First-principles data

| Formula | Space group | Case | Functional | Remark | E_form [eV] |
|---|---|---|---|---|---|
| Hf3PTe3 | P21/m | neutral Te interstitial, 28-atom cell, from the pure elements | HSE06 | doubtful: it includes the strain energy of another functional's geometry | 3.31 |
| Pd2Ni3GeSi3 | Amm2 | neutral Ni vacancy (site 2 of 2), 36-atom cell, from the pure elements | PBEsol | - | 1.32 |
| Cs2CaH4 | I4/mmm | neutral Ca interstitial, 35-atom cell, from the pure elements | PBEsol | - | 2.17 |
| CaPt4Ge2 | P42/mnm, no. 136 | Pt_Ge^0 defect, 28-atom supercell, referenced to the pure elements | r2SCAN | - | 1.22 |
| ordered WSe1.5Te0.5 | Pmm2, no. 25 | Se_i^0 defect, 24-atom supercell, referenced to the pure elements | rVV10 | - | 2.93 |
| In8P6AsSb | Amm2, no. 38 | Sb_In^0 defect (next to 1 As, 2 P and 1 Sb), 32-atom supercell, referenced to the pure elements | MACE-MPA-0 (machine-learned potential) | - | 1.11 |
| In3Al2AsSb4 | C2 | neutral Sb vacancy (next to 2 Al and 2 In), 30-atom cell, from the pure elements | PBEsol | - | 2.75 |
| K2PbZrSe4 | P2/m, no. 10 | Vac_Pb^0 defect, 32-atom supercell, referenced to the pure elements | BLYP | doubtful: it includes the strain energy of another functional's geometry | 2.31 |
| Sn7ZnO8 | Amm2, no. 38 | Vac_Sn^0 defect (site 1 of 5), 32-atom supercell, referenced to the pure elements | rVV10 | - | 2.66 |
| Sc5IrPt4 | P4/mmm | neutral Sc vacancy (site 2 of 3), 40-atom cell, from the pure elements | r²SCAN+D3(BJ) | doubtful | 3.03 |
| MgZn3S2Se2 | Pm | neutral S vacancy (next to 4 Zn), 32-atom cell, from the pure elements | LDA | doubtful: it includes the strain energy of another functional's geometry | 5.00 |
| TiNbZnSn | Pmmm | neutral Sn vacancy, 32-atom cell, from the pure elements | r2SCAN | - | 2.82 |
| Mg14YMn | P-6m2, no. 187 | Y_Mg^0 defect (next to 10 Mg, 1 Mn and 1 Y), 32-atom supercell, referenced to the pure elements | r2SCAN | doubtful: it includes the strain energy of another functional's geometry | 0.03 |
| SrAu2AgZn2 | P-3m1 | neutral Au interstitial, 36-atom cell, from the pure elements | r2SCAN | doubtful | 0.67 |
| ordered In0.6Ga0.4N | R3m, no. 160 | N_i^0 defect, 30-atom supercell, referenced to the pure elements | HSE06 | doubtful: it includes the strain energy of another functional's geometry | 3.36 |
| V3WMo4 | P4/mmm | neutral W vacancy, 32-atom cell, from the pure elements | r²SCAN+SOC | - | 3.90 |
| In3Ga4As2Sb5 | P1, no. 1 | Vac_Sb^0 defect (site 4 of 5), 28-atom supercell, referenced to the pure elements | r²SCAN+D4+SOC | doubtful: it includes the strain energy of another functional's geometry | 2.87 |
| Sc2In3GaN6 | C2/m | neutral N vacancy (next to 4 In and 2 Sc), 36-atom cell, from the pure elements | PBEsol | - | 1.82 |
| In3GaAl2P6 | Pm, no. 6 | Al_P^0 defect (site 3 of 6), 24-atom supercell, referenced to the pure elements | r2SCAN | - | 3.67 |
| LaPtInGa2 | P4/nmm, no. 129 | Vac_Pt^0 defect, 30-atom supercell, referenced to the pure elements | HSE06 | doubtful: it includes the strain energy of another functional's geometry | 2.04 |
| Cd4HgS2Se3 | P1 | neutral Se-on-S antisite (next to 4 Cd), 30-atom cell, from the pure elements | r2SCAN | - | 0.12 |
| RhFeNi2O6 | R3, no. 146 | Fe_Rh^0 defect, 40-atom supercell, referenced to the pure elements | HSE06 | doubtful: it includes the strain energy of another functional's geometry | -1.48 |
| V3O7 | Pmmn, no. 59 | Va_V^0 defect (8-fold site), in the oxygen-rich limit, using a cell of 40 atoms | r²SCAN+D3(BJ) | doubtful | 0.75 |
| ZrTi3NbN5 | R3m, no. 160 | Vac_Ti^0 defect (site 3 of 3), 40-atom supercell, referenced to the pure elements | HSE06 | doubtful: it includes the strain energy of another functional's geometry | 2.90 |